Compound; Symmetry; Theory; Separation of the two highest valence bands in the VBM spin channel [eV]
Cu2 Mg1 O8 P2; C2, No. 5; r²SCAN; 0.06
Ba2Cu2PtO6; R-3m; r²SCAN; 0.08
Bi3 K3 S8 U1; R-3m, No. 166; r2SCAN+rVV10; 0.01
Ni1 O6 Pb1 Sr3; R-3c, No. 167; r2SCAN+U; 0.00